adsorbed Au atom on an isolated WSe2 monolayer (2H polytype) with both in-plane lattice constants expanded by 4%
functional: DFT-HSE06
remark: such sites, shapes and spins missed their lab check
z(Au) − z(outer atomic plane), charge state q = 0: 2.39 Å
Bader charge of Au for the defect in charge state 0: -0.12 e
total magnetic moment (spin only) in charge state -1: 0.0 μB
nearest-neighbor distance of the Au atom (to Se) in the -1 charge state: 2.95 Å
z(Au) − z(outer atomic plane), charge state q = -1: 2.24 Å
Bader charge of Au for the defect in charge state -1: -0.42 e